First-principles data

Compound, Space group, Case, Method, Remark, Result
the aqueous cleavage of the Si-O bond of Si(OH)3-OB(OH)2 (a cluster model of borosilicate glass) by HF, -, "3 further explicit waters, etchant at 1 mol/L, associative path", PBE0-D3(BJ)/SMD//B3LYP-D4, "this method missed its lab check; in ωB97M-V/SMD it lies below a neighboring minimum, so is no barrier from that side", "Gibbs energy of the second transition state relative to the separated reactants (H transfer, 25 °C) 28.8 kJ/mol; Gibbs energy of the third transition state relative to the separated reactants (Si-O breaks, 25 °C) 34.3 kJ/mol"
the gas-phase reaction Ti(NHEt)(NMe2)3 → Ti(NH2)(NMe2)3 + C2H4, -, -, r2SCAN-D4//PBE0-D3(BJ), not checked against measurements, reaction enthalpy at 298 K 75.2 kJ/mol
"bare CoSi2(111), ending in a Si-Co-Si trilayer", -, "surface Co atom (bonded to 7 Si, and to Al of the adsorbate; 0.6 Å below the adsorbate-free surface's top heavy atom; one of 3 alike) beside reacted AlEt3 (split into C2H5Al (on Co and Si) and 2 × C2H5 (on Si)), coverage 0.91 per nm²", RPBE ΔSCF on r2SCAN+rVV10 geometries, "its lab check passed, but had no case like this; its calibration, in a metal, may not carry over; other products may be lower", "core-level Co 2p3/2 binding energy (from the Fermi level, calibrated to one measured line) 778.28 eV"
CH₂N₄(aq), -, "singlet, protonated at ring N; ligand, in any protonation state: tetrazolate", ωB97M-V/SMD//B3LYP-D4 with no outer waters, -, intrinsic atomic orbital charge on the most negative donor atom -0.33 e; intrinsic atomic orbital charge on the most positive H 0.394 e
gas-phase reaction Sc(acac)3 → Sc(acac)2 + acac, -, acac: acetylacetonato, PBE0-D3(BJ), -, Sc-O distance to the leaving ligand in the reactant 2.088 Å; total Wiberg-Mayer bond order to the leaving ligand 0.85; Bader charge on the leaving ligand in the reactant -0.74 e; electronic dissociation energy to unrelaxed fragments 600 kJ/mol
gaseous MoMeCl3, -, name: trichloro(methyl)molybdenum, r2SCAN-D4//ωB97X-D3(BJ), "the singlet is spin-contaminated, so the true gap is probably about twice this", electronic energy of the singlet relative to the triplet 0.43 eV
Al4Ca, I4/mmm, "antisite disorder, long-range order parameter 0.00, where 1 is ordered and 0 random, atoms at rest, averaged over directions", r2SCAN + Kubo-Greenwood on PBEsol geometries, "not checked against measurements; the lattice partly rebuilt itself on relaxing; a cell changed shape, which a film might not allow", residual resistivity 92.1 μΩ cm
molybdenite (MoS₂), "P6₃/mmc, hexagonal", B substituting for Mo (B(Mo)), DD-RSH-CAM, -, "distance from the B atom to its nearest neighbour, S (charge 0) 1.90 Å; displacement of the B atom from the lattice site (charge 0) 0.90 Å; distance from the B atom to its nearest neighbour, S (charge -1) 1.89 Å; displacement of the B atom from the lattice site (charge -1) 0.89 Å"
(001)Si/SiO₂ structure (model no. 2), -, Si atom (bonded to 5 O at 1.65 to 1.84 Å; 1.8 Å from the defect's centre; 2.3 Å into the amorphous SiO2 from the interface) at an O dangling bond (backed by one Si) (charge -1; 2.6 Å into the amorphous SiO2 from the interface) in a stack, PBEsol ΔSCF on HSE06 geometries, atoms' shifts narrowly missed their lab check; one small model of the interface; the frozen core made Si's shifts 12% too large in test molecules, core-level Si 2p binding-energy shift (relative to the same atom without the defect) -1.22 eV; initial-state part of the Si 2p shift (relative to the same atom without the defect) -1.06 eV; final-state (screening) part of the Si 2p shift (relative to the same atom without the defect) -0.16 eV
SiF₂_ads on molybdenum (111), -, -, optB88-vdW//rev-vdW-DF2, the same calculation in rev-vdW-DF2 missed its lab check, "adsorption energy (negative if bound) -2.89 eV; formation energy (against HF(g), SiH4(g) and H2(g)) -4.08 eV"
amorphous Ga-Zn oxide (Ga:Zn = 5:1), -, "Ga atom (bonded to 5 O; 3.93 Å from the defect) at an O vacancy (charge +2; the missing O was bonded to 3 Ga and 1 Zn; nearest metals Ga at 1.9 Å, Zn at 2.4 Å, Ga at 2.4 Å, Ga at 2.5 Å and Ga at 3.2 Å)", r²SCAN, such values missed their lab check; a learned potential made the glass, quadrupole coupling C_Q of ⁷¹Ga -27.0 MHz; field-gradient asymmetry η 0.27
"loss of one H atom from adsorbed CH₂CHCHC to the Rh(211) surface, leaving CHCHCHC* and H*", -, -, optB88-vdW//rev-vdW-DF2, the same calculation in rev-vdW-DF2 missed its lab check, activation barrier from the adsorbed reactant 0.73 eV
MoSi₂, "I4/mmm, tetragonal", "C11b structure, uniaxial compression along [001], all other stress components relaxed", r²SCAN, past the first instability in r2SCAN, stiffness of the softest long-wavelength acoustic wave (at 18% compressive strain) 27.6 GPa; stiffness of the softest long-wavelength acoustic wave (at 20% compressive strain) -53.1 GPa; stiffness of the softest long-wavelength acoustic wave (at 30% compressive strain) -298.6 GPa
β-Ga₂O₃, "C2/m, monoclinic", "In substituting for Ga (In(Ga)), oct. Ga site, uncharged, defect conc. 1E20/cm³", HSE06 (partly with r2SCAN force constants) + T-matrix and Boltzmann transport, the same calculation in r2SCAN missed its lab check, mean phonon-defect scattering rate (1.5 THz) 0.68 ns⁻¹; mean phonon-defect scattering rate (2 THz) 3.0 ns⁻¹; mean phonon-defect scattering rate (3 THz) 38 ns⁻¹; mean phonon-defect scattering rate (4 THz) 43 ns⁻¹; mean phonon-defect scattering rate (6 THz) 30 ns⁻¹
Al₃Ti, "I4/mmm, tetragonal", "vacancy-mediated migration of Ga, replacing aluminum, paired with a vacancy on the Al sublattice, rich limits from elemental solids or vacancy formation energy falling to zero, secondary compounds ignored", PBEsol on r2SCAN geometries, the same calculation in r2SCAN missed its lab check; an upper bound; diffusion in real samples may be far faster, activation energy of diffusion with equilibrium vacancies (Ti-rich) 2.81 eV; activation energy of diffusion with equilibrium vacancies (Al-rich) 3.35 eV
hydrogenated amorphous silicon carbonitride (SiCN:H) with 39% H (modelled as Si36N22C28H54), -, "reaction Si-CH3 + HCl → Si-Cl + CH4 of one molecule with one Si-CH3 bond, at one 1.87 Å bond picked for a low transition state and for a low product, with the attacked Si bonded to 2 N and 2 C, and the leaving C to 3 H and 1 Si at angles of 110°, 111° and 113° to the bond", r2SCAN+rVV10, this method missed its lab check on reaction energies; the glass is a bond-switching model, "reaction energy (from the free gas and the empty glass, with the by-product removed to the gas, negative if favourable) -1.34 eV"